Simulation summary

r2SCAN + defect scattering theory predicts that Lu on Al's site in Al2Lu (space group Fd-3m) (remark: not checked against measurements) has a residual resistivity in the dilute limit of 37.5 μΩ cm per at.%. r2SCAN+rVV10 gives the reaction SiHCl* → SiCl* + H* (decomposition of an adsorbed fragment; the group's H moves to a surface Ge atom that is bonded to its site) bridging neighbouring atoms of two dimers in one row (Ge and Ge) on otherwise clean Si(001)-2×1, with its top layer of Ge (2.36 nm² cell) a zero-point correction to the activation barrier (from the start of the path) of -0.09 eV. ωB97M-V without VV10//ωB97X-D3(BJ) predicts that gaseous NbF4 (name: niobium tetrafluoride) has a dipole moment of 0.01 D. transition-state theory on optB88-vdW//r2SCAN+rVV10 predicts that the reaction O-H* + SiH3(NiPr2) → O-SiH3* + HNiPr2 (SiH3(NiPr2) = (diisopropylamino)silane) on methylated a-SiO2 slab modeling SiOCH, bearing 2.8 Si-CH3 groups and 1.4 OH groups per nm² (surface cell area 1.45 nm², p = 10 Pa) (remark: r2SCAN+rVV10 missed its lab check on sticking probabilities; one patch of a glass that a learned potential made; the slab may have a lower form) has a log10 of the net rate per site in s⁻¹, ignoring competing reactions (150 °C) of 3.7, a log10 of the net rate per site in s⁻¹, ignoring competing reactions (250 °C) of 2.5, a log10 of the net rate per site in s⁻¹, ignoring competing reactions (350 °C) of 1.6 and a log10 of the net rate per site in s⁻¹, ignoring competing reactions (450 °C) of 1.0.